First-principles data

DFT-r2SCAN gives a neutral N interstitial in Ti2NbZn (I4/mmm) (36-atom cell, from the pure elements) a formation energy of -2.91 eV.
r2SCAN+D3(BJ) predicts that a neutral La vacancy in Ba2La2ZnW2O12 (R-3) (38-atom cell, from the pure elements) (remark: doubtful: it includes the strain energy of another functional's geometry) has a formation energy of 14.14 eV.
PET-OMAD-S (machine-learned potential) gives a neutral Pd antisite on the Se site in Pd3Se2 (R32) (45-atom cell, Pd-rich) a formation energy of 1.68 eV.
DFT-PBEsol gives a neutral Mg vacancy (site 3 of 3) in Mg3MoO6 (R3) (70-atom cell, from the pure elements) a formation energy of 8.15 eV.
DFT (LDA) gives a neutral Sn vacancy in Pb2Sn2S3Te (P-1) (32-atom cell, from the pure elements) (remark: doubtful: it includes the strain energy of another functional's geometry) a formation energy of 1.12 eV.
DFT-HSE06 gives a neutral Sn vacancy (site 3 of 4) in Sn4SiGe5 (Cm) (30-atom cell, from the pure elements) (remark: doubtful: it includes the strain energy of another functional's geometry) a formation energy of 1.96 eV.
DFT-PBEsol predicts that a neutral Zn vacancy (8-fold site) in Ba4Zn3 (R-3m) (28-atom cell, Zn-rich) has a formation energy of 0.57 eV.
MS1 predicts that the neutral Rb self-interstitial in RbGeSbBr6 (P312) (27-atom cell, from the pure elements) (remark: doubtful: it includes the strain energy of another functional's geometry) has a formation energy of -1.00 eV.
PET-MAD-S 1.6 (machine-learned potential) predicts that a neutral Al antisite on the Ti site in TiRu2Al (P4/mmm) (32-atom cell, from the pure elements) has a formation energy of 0.26 eV.
DFT-PBEsol predicts that a neutral Ge vacancy (site 6 of 9) in ordered Ge0.5625Si0.4375 (R3m) (48-atom cell, Ge-rich) (remark: doubtful) has a formation energy of 2.11 eV.
DFT-r2SCAN predicts that a neutral Al vacancy (8-fold site) in ordered Hf0.5Ti0.5CoCuAl (P-4m2) (32-atom cell, from the pure elements) has a formation energy of 3.49 eV.
r2SCAN+SOC gives a neutral Sb antisite on the Sn site in BaAu2SnSb (I-4m2) (25-atom cell, from the pure elements) (remark: doubtful: it includes the strain energy of another functional's geometry) a formation energy of 0.06 eV.
DFT-r2SCAN predicts that a neutral Cd vacancy in a sheet of CdZn2Se3 (36-atom cell, from the pure elements) (remark: doubtful) has a formation energy of 2.67 eV.
vdW-DF-cx gives a neutral Se vacancy (3-fold site) in PdV2S2Se4 (C2/m) (27-atom cell, from the pure elements) (remark: doubtful: it includes the strain energy of another functional's geometry) a formation energy of 2.06 eV.
DFT-HSE06 gives a neutral Ag antisite on the Cu site in Au4AgCu2 (Pbam) (28-atom cell, from the pure elements) (remark: doubtful: it includes the strain energy of another functional's geometry) a formation energy of 0.36 eV.
r2SCAN-L predicts that a neutral Pd vacancy (site 4 of 5) in ordered Zr0.5Ti0.5Pd7 (P4/mmm) (32-atom cell, from the pure elements) (remark: doubtful: it includes the strain energy of another functional's geometry) has a formation energy of 1.23 eV.
DFT-PBEsol gives a neutral Ga vacancy in Co2GaGe (Fm-3m) (32-atom cell, from the pure elements) (remark: doubtful) a formation energy of 0.98 eV.
r2SCAN+rVV10 gives a neutral Pt vacancy (next to 3 Ag and 9 Pt) in Pt3Ag (P-6m2) (36-atom cell, Pt-rich) (remark: doubtful: it includes the strain energy of another functional's geometry) a formation energy of 1.62 eV.
DFT-PBEsol predicts that a neutral Ca vacancy (site 1 of 3) in Ca5Mg4Al (P4/mmm) (40-atom cell, from the pure elements) (remark: doubtful) has a formation energy of 1.27 eV.
DFT-HSE06 predicts that a neutral N vacancy in Al4NP2As (Pmm2) (32-atom cell, from the pure elements) (remark: doubtful: it includes the strain energy of another functional's geometry) has a formation energy of 3.37 eV.
SOGGA predicts that a neutral Ni vacancy (next to 5 Si and 3 Ti) in Ti2CoNi2Si4 (P3m1) (36-atom cell, from the pure elements) has a formation energy of 2.19 eV.
HSE06+D3(BJ) gives a neutral Te vacancy (site 1 of 5) in Bi3SbSTe5 (Cm) (30-atom cell, from the pure elements) (remark: doubtful: it includes the strain energy of another functional's geometry) a formation energy of 2.37 eV.
DFT-r2SCAN gives a neutral Zr vacancy (site 3 of 3) in YZr5N6 (C2/m) (36-atom cell, from the pure elements) a formation energy of 2.93 eV.
DFT-PBEsol predicts that a neutral Si vacancy in Nb5Fe4Si4 (I4/m) (26-atom cell, from the pure elements) (remark: doubtful) has a formation energy of 4.18 eV.
DFT-r2SCAN predicts that a neutral C vacancy (next to 6 Ti) in TaTi3C4 (Pm-3m) (32-atom cell, from the pure elements) (remark: doubtful) has a formation energy of 0.87 eV.
DFT-HSE06 predicts that a neutral Zr vacancy in a sheet of zirconium fluoride (ZrF4) (40-atom cell, Zr-rich) (remark: doubtful: it includes the strain energy of another functional's geometry) has a formation energy of 23.71 eV.
DFT-PBEsol gives a neutral Mo vacancy in MoIrCo3Ni3 (P-4m2) (32-atom cell, from the pure elements) a formation energy of 1.89 eV.
SevenNet-l3i5 (machine-learned potential) gives a neutral Ru vacancy in RuCuZn2 (C2/m) (36-atom cell, from the pure elements) a formation energy of 1.09 eV.
DFT-HSE06 gives the neutral Sc self-interstitial in Sc6As3PS2 (C2/m) (36-atom cell, from the pure elements) (remark: doubtful: it includes the strain energy of another functional's geometry) a formation energy of 4.84 eV.
DFT (LDA) gives neutral interstitial H in Zr4C3P (P6_3/mmc) (48-atom cell, from the pure elements) (remark: doubtful: it includes the strain energy of another functional's geometry) a formation energy of 0.21 eV.
DFT-r2SCAN predicts that a neutral Si antisite on the Ir site in SrIr2Si2 (I4/mmm) (45-atom cell, from the pure elements) has a formation energy of 2.98 eV.
TM predicts that a neutral Sn vacancy (14-fold site) in NbCo2Sn (Pmma) (32-atom cell, from the pure elements) (remark: doubtful: it includes the strain energy of another functional's geometry) has a formation energy of 3.17 eV.